compound & symmetry & system & functional & remark & result \\
\hline
hexagonal Hf$_6$AgSb$_2$ & #189 & - & SevenNet-l3i5 (machine-learned potential) & - & mean atomic volume 21.8 Å3/atom \\
orthorhombic In$_2$Ga$_3$As$_3$Sb$_2$ & #44 & (100) surface plane, t$_{film}$ = 4.2 Å & GGA-PBEsol & - & ionization energy 5.00 eV \\
orthorhombic MgZn$_6$O$_7$ & #44 & neutral point defect $\mathrm{V_{O}}$ (site 2 of 4), 28 atoms per supercell & r²SCAN & - & average outward movement of the atoms coordinating the defect site -0.140 Å; max. displacement of host atoms 0.281 Å \\
YSc3Al4 & Im-3m & - & SevenNet-0 (machine-learned potential) & - & bulk modulus B$_0$ 77 GPa \\
Sc3Co2Pd & P4/mmm & (110) surface, 6.7 Å film & r²SCAN & - & work function 3.99 eV \\
CsRbCd2OSe2 & P-1 & - & r²SCAN & - & orientationally averaged effective hole mass (harmonic average) 0.720 m₀; mixing enthalpy with respect to C2/m Cs$_2$Cd$_2$OSe$_2$ and C2/m Rb$_2$Cd$_2$OSe$_2$ 2.915 meV atom⁻¹ \\
wurtzite-derived Mg$_2$PN$_3$ & - & point defect $\mathrm{Sb_{Mg}}$, dopant: Sb, 6.25% & r²SCAN+D3(BJ)-ATM & - & total magnetic moment per cell 1 μB; max. atomic spin moment m$_s$ 0.173 μB \\
monoclinic Ag$_4$AlGa$_3$S$_8$ & #5 & - & rMS-RPBEl & - & orientationally averaged effective hole mass (harmonic average) 0.642 m₀ \\
monoclinic Pt$_3$Ni$_5$ & #12 & - & HISS & - & mean density of states in a window of roughly ±0.4 eV centred on E$_F$ 0.321 states/eV per atom; spin polarization ratio near the Fermi energy -23.53 %; max. atomic spin moment m$_s$ 1.232 μB \\
MgCu2Zn10 & P-1 & neutral Mg-on-Cu antisite, 26-atom cell & HISS & - & mean density of states in a window of roughly ±0.4 eV centred on E$_F$ 0.265 states/eV per atom \\
Ca2Pd3Au & R-3m & neutral Ca vacancy, 24-atom cell, from the pure elements & LAK & doubtful: it includes the strain energy of another functional's geometry & E$_f$ 1.12 eV \\
monoclinic Y$_3$Cu$_2$Zn$_4$ & #12 & (110) surface plane, t$_{film}$ = 7.9 Å & r²SCAN+SOC & - & mean density of states in a window of roughly ±0.2 eV centred on E$_F$ 0.844 states/eV per atom \\